Computed values

[r2SCAN meta-GGA] ZnZr3 in P4/nmm: formation energy = -0.13 eV per atom
[r2SCAN meta-GGA] Hf2MgLuN4 in I-4m2: formation energy = -1.83 eV per atom
[r2SCAN meta-GGA] AuBe4Cu9Si4B2S20 in P1: formation energy = -0.63 eV per atom
[vdW-DF3-opt2] Y2BC in C2/m: formation energy = -0.49 eV per atom
[r2SCAN meta-GGA] YSc5N6 in C2/m: formation energy = -2.10 eV per atom
[r2SCAN meta-GGA] TiZr4Si3 in I4/mcm: formation energy = -0.84 eV per atom
[HSE06 hybrid DFT] ordered Hf0.5Zr0.5O2 in P-4m2: formation energy = -3.58 eV per atom
[r2SCAN meta-GGA] BeNiSi in Pnma: formation energy = -0.29 eV per atom
[r2SCAN meta-GGA] Hf3YKCN4 in R3m: formation energy = -1.55 eV per atom
[r2SCAN meta-GGA] FeTe in Cmme: formation energy = -0.13 eV per atom
[HSE06+D3] SnS in Ama2: formation energy = -0.52 eV per atom [observed: SnS (Pnma): formation enthalpy = -100 kJ/mol (298 K)]
[r2SCAN+U] V2CrFe2LiO8 in C222_1: formation energy = -2.22 eV per atom